Simulation summary

tetragonal VGeSi [#107] was studied in DFT (LDA), where its volume per atom equals 13.1 Å^3/atom.
Within DFT-PBE, orthorhombic Ga3Au3Hf2 [#38] is found to have a theoretical band gap of 0.00 eV.
A nanosheet of SnGeO2 (uniaxially strained by +2.4% along a shortest lattice vector, transverse dimensions unchanged) was studied in HSEsol, where its theoretical band gap equals 3.78 eV.
Within DFT (LDA), monoclinic AlGa2In3P6 [#8] (ε_biax = +1.5% in the (001) plane) is found to have a directional harmonic mean hole mass ⟨1/m_h*⟩⁻¹ of 0.191 mₑ, a strain energy of 3.621 meV atom⁻¹ and a direction-averaged in-plane stress σ_ip (positive for tension) of 1.754 GPa.
Within HSE06@PBE, a sheet of In2Ga4Se3S3 (+6% uniaxial strain along a shortest lattice vector) is found to have a theoretical band gap of 2.26 eV.
Within PET-OMat-S (machine-learned potential), tetragonal YGaN2 [#115] is found to have a volume per atom of 15.0 Å^3/atom.
Within DFT (LDA), rhombohedral ReNb3S8 [#160] is found to have a G_VRH of 44.11 GPa, a modulus of elasticity (Hill average) of 108.1 GPa, an elastic tensor component C11 of 216.5 GPa, an elastic tensor component C12 of 57.37 GPa, an elastic tensor component C13 of 14.84 GPa and an elastic tensor component C33 of 75.14 GPa.
Within DFT-PBE, CuPt-ordered Ga2AsSb [#160] is found to have a volume per atom of 27.3 Å^3/atom.
Within PBE+U, monoclinic SbVO3F [#14] is found to have a volume per atom of 14.1 Å^3/atom.
tetragonal TaTiPb2O6 [#123] was studied in DFT (LDA), where its enthalpy of formation equals -2.53 eV atom⁻¹.
Within rVV10, hexagonal Pt4SiGe [#187] (remark: doubtful: it includes the strain energy of another functional's geometry) is found to have an enthalpy of formation of -0.18 eV atom⁻¹.
Within DFT-PBE, tetragonal InSc2YN4 [#119] (ε_biax = -2% in the (001) plane) (remark: doubtful) is found to have a directional harmonic mean hole mass ⟨1/m_h*⟩⁻¹ of 0.368 mₑ.
Within DFT-PBE, monoclinic Nb3Ta3CN5 [#8] is found to have a near-Fermi-level density of states (DOS, window half-width ≈ 0.4 eV) of 0.271 states/eV per atom.
Within DFT-PBEsol, hexagonal SnGe [#194] (under 6 GPa) is found to have a volume per atom of 21.5 Å^3/atom.
trigonal VZr2N3 [#164] (lattice fixed to that of Zr2NbN3) was studied in MS2, where its near-Fermi-level density of states (DOS, window half-width ≈ 0.2 eV) equals 0.591 states/eV per atom, its electron spin polarization in an energy window around E_F equals 52.37 % and its maximum local spin moment equals 1.924 Bohr magnetons.
Within DFT-PBE, Lu2Co3Si5 [C2/c] is found to have a maximum local spin moment of 0.290 Bohr magnetons.